Computed values

Within DFT (PBEsol), a free-standing 2D crystal of ordered Sn0.5Ge0.5Se2 is found to have an electron affinity of 5.52 eV.
The (001) facet of tetragonal SnF2 (8.2 Å film) was studied in DFT (PBEsol), where its electron affinity equals 2.19 eV.
The (11-20) facet of copper niobium oxide CuNbO3 (space group R-3c, rhombohedral) (5.1 Å film) was studied in DFT (PBEsol), where its electron affinity equals 4.17 eV.
A sheet of In2SeS (space group P3m1) (2 layers) was studied in DFT-LDA (remark: doubtful), where its electron affinity equals 4.93 eV.
Within HSE06@PBE, the (100) facet of orthorhombic MgSiN2 (space group Pna2_1, orthorhombic) (13.3 Å film) is found to have an electron affinity of 2.22 eV.
Within HSE06@PBE, the (11-20) facet of lanthanum yttrium lutetium oxide LaY2LuO6 (space group P3m1, trigonal) (7.4 Å film) is found to have an electron affinity of 1.24 eV.
Within DFT-LDA, a free-standing 2D crystal of As2Se3 (space group C2/m, monoclinic) (1 layer) is found to have an electron affinity of 4.42 eV.
Within WC, the (11-20) facet of SnSi2Ge3 (space group P3m1, trigonal) (8.0 Å film, hydrogen-capped) is found to have an electron affinity of 3.22 eV.
A free-standing 2D crystal of ordered In0.5Ga0.5S (space group P3m1, trigonal) (4 layers) was studied in HSE06 hybrid DFT (remark: doubtful), where its electron affinity equals 4.77 eV.
Within DFT-LDA, a (110) thin film of gallium arsenide GaAs (about 10 Å thick, with P for the outermost As) is found to have an electron affinity of 4.52 eV.
A free-standing 2D crystal of MoSeS (space group Pm, monoclinic) (1 layer) was studied in LDA+SOC, where its electron affinity equals 4.27 eV.
Within AM05, the (100) facet of ordered Sn0.25Si0.25Ge0.5 (space group C2/m, monoclinic) (20.5 Å film, hydrogen-capped) is found to have an electron affinity of 4.16 eV.
A sheet of MnPtSe3S was studied in DFT (PBE) (remark: doubtful), where its electron affinity equals 5.22 eV.
In the lab, AgCl (Fm-3m) shows an electron affinity of 3 eV. Within DFT (PBEsol), the (10-10) facet of silver chloride AgCl (space group P6_3mc, hexagonal) (7.3 Å film) is found to have an electron affinity of 4.77 eV.
A free-standing 2D crystal of ScSb3Se2Te4 was studied in HSE06 hybrid DFT (remark: doubtful), where its electron affinity equals 3.92 eV.
The (11-20) facet of ordered PbS0.5Te0.5 (space group R-3m, rhombohedral) (6.7 Å film) was studied in HSEsol, where its electron affinity equals 4.48 eV.